First-principles data

Within ωB97X-D3(BJ), gaseous SnI (name: tin monoiodide) is found to have a distance between Sn and I of 2.663 Å.